First-principles data

PBEsol ΔSCF on r2SCAN+rVV10 geometries gives a surface Al atom (bonded to 3 N, and to N of the adsorbate; 0.1 Å below the adsorbate-free surface's top heavy atom; one of 2 alike) beside intact adsorbed N2H4 on bare, unpassivated (10-10) AlN (surface coverage 1.08 nm⁻²) (remark: its lab check passed, but had no case like this; its calibration, in a metal, may not carry over) an Al 2p3/2 binding energy (referenced to the vacuum level of the adsorbate-free surface, calibrated to one measured line) of 77.94 eV.

LDA on r2SCAN+rVV10 geometries predicts that a short-circuited Mo(110)/Hf0.5Zr0.5O2(001)/Mo(110) capacitor with a polar Pca2_1 film (N = 8 cation planes, ordered solid solution, bcc Mo coherently strained to the film, abrupt single-domain slab, P measured from cubic Fm-3m fluorite, one monolayer of Al in place of the top electrode's first plane, polarized toward the top interface) (remark: the same calculation in HSE06 missed its lab check) has an electron Schottky barrier height with polarization pointing away from the interface of 1.17 eV, a Φn (P pointing toward the interface) of 0.39 eV, a hole barrier height for polarization directed away from the interface of 2.80 eV and a hole barrier height for polarization directed toward the interface of 3.58 eV.

LAK with a full core hole on r2SCAN geometries gives an O atom (neighbours In at 2.12 Å (which has 5 O), In at 2.12 Å (6 O), In at 2.18 Å (6 O), Zn at 2.32 Å (5 O)) in amorphous In-Zn-O with In:Zn = 5:1 (quenched structure 7, no defects, broadening of 1 eV, energy axis shifted so the ZnO peak matches experiment) (remark: not checked against measurements; a learned potential made the glass) a maximum cross-section σ_max of the 1st of 4 O K-edge absorption peaks of 1.00 Mb, a peak absorption cross section at the oxygen K edge (2nd peak out of 4) of 0.59 Mb, a σ_abs at the 3rd of 4 O K-edge peaks of 0.54 Mb and an O K-edge absorption cross section at the 4th of 4 peaks of 0.38 Mb.

r2SCAN ΔSCF on r2SCAN+rVV10 geometries gives a surface O atom (bonded to 2 Ti, and to Si of the adsorbate; level with the adsorbate-free surface's top heavy atom; one of 2 alike) beside the adsorbed product of the step SiH3* → SiH2* + H* (earlier: SiH3(NiPr2) dissociates at its bond to NiPr2) on clean anatase-TiO2(101) slab (surface coverage 0.86 nm⁻²) (remark: its lab check passed, but had no case like this; the product may have lower forms) an O 1s binding energy (referenced to the vacuum level of the adsorbate-free surface, calibrated to one measured line) of 536.48 eV, an O 1s relative binding energy (substrate line set to zero) of 0.90 eV, an initial-state term of ΔEB(O 1s) relative to the substrate line of 0.09 eV and a final-state component of the O 1s CLS (referenced to the substrate line) of 0.81 eV.

HSE06 (partly with r2SCAN force constants) + T-matrix and Boltzmann transport predicts that a Mo substitutional on Ga in monoclinic gallium oxide (tetrahedral Ga site, charge state +1, 2 unpaired electrons, free-carrier scattering excluded, 1×10²⁰ cm⁻³ defects, direction-averaged) (remark: the same calculation in r2SCAN missed its lab check on dopants that give free carriers; the defect's scattering is probably a little low; leaves out scattering by the defect's spin or reorientation) has a lattice thermal conductivity at 300 K with a boundary scattering length of 20 nm of 4.90 W/(m·K), a lattice thermal conductivity at 300 K with a boundary scattering length of 100 nm of 7.04 W/(m·K) and a lattice thermal conductivity at 300 K with a boundary scattering length of 1000 nm of 9.67 W/(m·K).

hybrid DFT (HSE06) gives a Ge substitutional on La in hexagonal lanthanum oxide [P-3m1] (charge 0, spin 1/2, about C3v symmetry, nucleus: O with 5 La at 2.39 to 2.84 Å, 3.39 Å from the atom with the most spin, mean of 3 alike) (remark: this charge is never the stable one) a spin-up minus spin-down p occupation in the atom's PAW sphere of 0.005 electrons.

HSE06 ΔSCF on r2SCAN geometries gives Sb on Si's site next to interstitial F in zinc-blende SiGe [F-43m] (an ordered alloy, charge 0, atom: Ge with 3 Si at 2.39 to 2.41 Å, 1 Sb at 2.63 Å and 1 F at 3.06 Å, 2.6 Å from the defect) (remark: such values missed their lab check; one k-point can split like atoms by about 0.3 eV) a Ge 2p binding energy shift with respect to the pristine bulk of 0.21 eV.

r2SCAN + a Boltzmann size-effect model gives LiRh3 [Imm2] (J ∥ [001] on (110), single crystal, Fuchs-Sondheimer-type diffuse surfaces with p = 0) (remark: not checked against measurements; its bulk resistivity comes from a calculation that missed its lab check) a ρ(295 K) of a square wire, w = h = 5 nm of 24.8 micro-ohm cm, a ρ(295 K) of a square wire, w = h = 10 nm of 18.2 micro-ohm cm and a ρ(295 K) of a square wire, w = h = 20 nm of 15.0 micro-ohm cm.